First-principles data

Formula	System	Theory	Remark	Gallium-69 contact hyperfine constant [MHz]	⁶⁹Ga anisotropic hyperfine parameter b (A∥ = a + 2b) [MHz]
beta-Ga2O3	carbon in an interstitial position (C_i), charge +3, spin 1/2, about Cs symmetry, nucleus: Ga with 6 O at 1.91 to 2.11 Å, 4.84 Å from the atom with the most spin, mean of 2 alike	r2SCAN on HSE06 geometries	this charge is never the stable one; the isotropic part lacks core polarization; in a test radical the isotropic part was over 25% off the all-electron value	22.3	0.80
GaN	magnesium–vacancy complex (Mg_Ga–V_N), charge +1, spin 1/2, about Cs symmetry, nucleus: Ga with 3 N at 1.89 Å, 3.55 Å from the atom with the most spin	r2SCAN on HSE06 geometries	this charge is never the stable one; the isotropic part lacks core polarization; in a test radical the isotropic part was over 25% off the all-electron value	0.37	23.2